First-principles data

| Crystal | Space group | Case | Method | Remark | ¹⁷O isotropic hyperfine coupling constant [MHz] | Oxygen-17 anisotropic hyperfine constant b, defined by A∥ = a + 2b [MHz] |
|---|---|---|---|---|---|---|
| IGZO (InGaZnO₄) | P2/m, No. 10 | zinc antisite on the gallium site adjacent to a magnesium-on-zinc substitution, Ga and Zn ordered in rows, charge 0, spin 1/2, about C1 symmetry, nucleus: O with 1 Ga at 1.94 Å, 1 Mg at 2.04 Å and 1 Zn at 2.08 Å, with the most spin | r²SCAN on HSE06 geometries | in a test radical the isotropic part was over 25% off the all-electron value | -66.3 | -87.9 |